Computed values

At the DFT-r2SCAN level, the (11-20) face of trigonal Pd2Co5Fe in P3m1 (slab thickness = 6.4 Å) shows a DOS near EF (about ±0.2 eV) of 0.722 states/eV per atom, a spin polarisation in the vicinity of the Fermi level of -54.70 % and a largest atomic spin magnetic moment of 3.260 μB.

According to optB86b-vdW, the (11-20) face of rhombohedral GaHf2N in R-3m (slab thickness = 9.5 Å) has a DOS near EF (about ±0.2 eV) of 0.419 states/eV per atom.